Calculated properties

CuFeO(PO4) in Pnma, (001) surface, ending in 2 O over Fe
functional: r2SCAN+U
moment within spheres of topmost atoms (Fe): 3.72 μB
moment within spheres of topmost atoms (Cu): 0.64 μB

(010) CrVMoO$_7$ surface in P$\bar{1}$, O termination above CrO$_2$
functional: r2SCAN+U
moment within spheres of topmost atoms (Cr): 2.26 μB

(110) ZrFe$_4$Al$_8$ surface in I4/mmm, half a layer of Fe termination above 2 Al
functional: r²SCAN
moment within spheres of topmost atoms (Fe): 2.73 μB

(001) Y$_3$VO$_5$(OH)$_3$ surface in P2$_1$/m, 2 O termination above 3 H
functional: r2SCAN+U
moment within spheres of topmost atoms (V): 0.70 μB

Sr3Fe2O5Cl2 in I4/mmm, (001) surface, ending in Cl over Sr
functional: r2SCAN+U
moment within spheres of topmost atoms (Fe): 3.76 μB

(010) BaCuTe$_2$O$_7$ surface in Ama2, half a layer of O termination above O
functional: r²SCAN
moment within spheres of topmost atoms (Cu): 0.65 μB

(10$\bar{1}$1) YCo$_3$ surface in R$\bar{3}$m, half a layer of Y termination above Co
functional: r²SCAN
moment within spheres of topmost atoms (Co): 1.92 μB
moment within spheres of topmost atoms (Y): 0.23 μB

(001) ZrVO$_4$ surface in I4$_1$/a, 2 O termination above ZrV
functional: r2SCAN+U
moment within spheres of topmost atoms (V): 0.75 μB

(11$\bar{3}$) Sr$_2$La$_2$Cr$_3$MoO$_{12}$ surface in C2/m, 4 O termination above O
functional: r2SCAN+U
moment within spheres of topmost atoms (Cr): 2.25 μB
moment within spheres of topmost atoms (Mo): 0.41 μB

B2CeRu2(111) surface in Fddd, #70, top layer Ce, then B
functional: r²SCAN
moment within spheres of topmost atoms (Ce): 0.97 μB

TiCuIn in Cmcm, (010) surface, ending in TiIn over Cu
functional: r²SCAN
moment within spheres of topmost atoms (Ti): 0.75 μB

Rh2MnAl in Fm-3m, (111) surface, ending in half a plane of Mn over Rh
functional: r²SCAN
moment within spheres of topmost atoms (Mn): 4.15 μB

(100) manganese aluminum boride surface in P4/mbm, Mn termination above B
functional: r²SCAN
moment within spheres of topmost atoms (Mn): 2.91 μB

(10$\bar{1}$0) MnCo$_3$Ga$_2$ surface in P$\bar{3}$m1, MnCo$_2$Ga termination above Co$_2$Ga$_2$
functional: r²SCAN
moment within spheres of topmost atoms (Mn): 3.82 μB
moment within spheres of topmost atoms (Co): 1.63 μB

Sr2CoSi2O7 in P-421m, (101) surface, ending in O (out of 3 O) over Sr, 2 O (out of 3 O) and Si
functional: r2SCAN+U
moment within spheres of topmost atoms (Co): 2.43 μB

CoSn(BO3)2 in R-3, (01-12) surface, ending in half a plane of O over half a plane of B2O2, half a plane of O and CoSn
functional: r2SCAN+U
moment within spheres of topmost atoms (Co): 2.61 μB